Computed values

| Compound | Space group | Functional | Reflectance at 450 nm [%] | Reflectance at 550 nm [%] | Reflectance at 633 nm [%] | Reflectance at 650 nm [%] |
|---|---|---|---|---|---|---|
| cubic Co₂₁B₆Sb₂ | Fm3̄m | DFT (r2SCAN) | 51 | 54 | 56 | 57 |
| tetragonal calcium ruthenium iridium germanide Ca₂RuIr₃Ge₄ | P4̄m2 | DFT (r2SCAN) | 53 | 56 | 55 | 56 |
| TiIrSi | Pnma | DFT (r2SCAN) | 48 | 50 | 54 | 54 |
| Ba2InSn6 | P-3m1 | DFT (r2SCAN) | 59 | 60 | 59 | 60 |
| orthorhombic Ca-Mg-Au-Ga compound CaMgAuGa | Cmc2₁ | DFT (r2SCAN) | 59 | 53 | 49 | 49 |
| Zn12Sn | I4/mmm | DFT (r2SCAN) | 87 | 86 | 86 | 86 |
| tetragonal Y-Mg-In compound Y₂MgIn₉ | P4/mmm | DFT (r2SCAN) | 75 | 78 | 79 | 79 |
| tetragonal calcium indium telluride CaInTe₂ | P4/mmm | r2SCAN+rVV10 | 30 | 35 | 35 | 34 |
| Ir9In5B4 | P-62m | DFT (r2SCAN) | 47 | 51 | 55 | 55 |
| FeNi5Pt2 | I4/mmm | DFT (r2SCAN) | 65 | 70 | 71 | 71 |
| tetragonal calcium magnesium platinum phosphide Ca₂MgPt₇P₃ | I4̄m2 | DFT (r2SCAN) | 50 | 54 | 61 | 62 |
| Heusler SnZrNi₂ | - | DFT (r2SCAN) | 46 | 46 | 42 | 42 |
| hexagonal Ag-Zn compound Ag₃Zn | P6₃/mmc | DFT (r2SCAN) | 80 | 92 | 92 | 92 |
| orthorhombic La-Rh-Cu compound LaRhCu₂ | Pmmn | DFT (r2SCAN) | 50 | 51 | 52 | 53 |
| cubic vanadium rhodium antimonide VRhSb | F4̄3m | DFT (r2SCAN) | 44 | 49 | 42 | 41 |
| Zr2PdAu | P4/mmm | DFT (r2SCAN) | 43 | 59 | 72 | 73 |
| cubic Mg-Ir-Al compound Mg₆Ir₇Al₁₆ | Fm3̄m | DFT (r2SCAN) | 41 | 51 | 51 | 54 |
| monoclinic Pd-Pt-Bi compound Pd₆PtBi₂ | C2/m | DFT (r2SCAN) | 55 | 59 | 61 | 62 |
| orthorhombic yttrium zirconium arsenide YZr₂As₃ | Immm | DFT (r2SCAN) | 38 | 35 | 32 | 31 |
| monoclinic radium lanthanum chloride RaLaCl₄ | C2/c | r2SCAN+rVV10 | 11 | 17 | 20 | 20 |
| trigonal Ca-La-Pt-Zn compound CaLaPt₂Zn₂ | P3̄m1 | DFT (r2SCAN) | 45 | 54 | 61 | 62 |
| tetragonal yttrium indium telluride Y₅InTe₄ | I4/m | r2SCAN+rVV10 | 29 | 36 | 38 | 39 |
| orthorhombic Ca-Y-Cu compound CaYCu₁₀ | Pmmm | DFT (r2SCAN) | 53 | 61 | 67 | 69 |
| tetragonal lanthanum palladium silicide LaPd₄Si₂ | P4₂/mnm | DFT (r2SCAN) | 52 | 53 | 54 | 55 |
| MgRu2Si | Cmcm | DFT (r2SCAN) | 54 | 58 | 60 | 60 |
| tetragonal Y-Pd-In-Ga compound Y₂Pd₄InGa₃ | P4̄m2 | DFT (r2SCAN) | 39 | 54 | 65 | 67 |
| monoclinic Zn-Ga compound Zn₅Ga₇ | C2/m | DFT (r2SCAN) | 85 | 84 | 83 | 83 |
| rhombohedral Y₈C₃Se₄S | R3̄m | DFT (r2SCAN) | 26 | 30 | 30 | 29 |
| cubic Y-Ni-Au-In compound YNiAuIn | F4̄3m | DFT (r2SCAN) | 38 | 59 | 63 | 64 |
| tetragonal chromium tin oxide CrSnO₄ | I4̄m2 | r2SCAN+U | 15 | 14 | 10 | 12 |
| hexagonal Hf-Ni-Be-Al compound Hf₃NiBe₂Al₃ | P6̄2m | DFT (r2SCAN) | 56 | 55 | 57 | 57 |
| orthorhombic strontium yttrium nickel germanide SrYNi₂Ge₄ | Amm2 | DFT (r2SCAN) | 40 | 44 | 43 | 44 |